{"formula": "VNi3Si2", "sg": "P-6m2", "xc": "MS0", "density of states within about 0.2 eV of the Fermi level [states/eV per atom]": 0.683}
{"formula": "AuAg", "sg": "P2_1/m", "xc": "hybrid DFT (HSE06)", "density of states within about 0.2 eV of the Fermi level [states/eV per atom]": 0.219}
{"formula": "Ta2SnSe4", "sg": "Imm2", "case": "+3.6% biaxial strain in the (100) plane", "xc": "DFT-PBEsol", "density of states within about 0.2 eV of the Fermi level [states/eV per atom]": 0.392, "energy relative to the unstrained cell [meV/atom]": 19.12, "mean in-plane stress, positive in tension [GPa]": 3.520}
{"formula": "V2Rh3Pt", "sg": "Cmmm", "case": "+4.5% shear strain between [010] and [001]", "xc": "AM05", "density of states within about 0.2 eV of the Fermi level [states/eV per atom]": 1.000}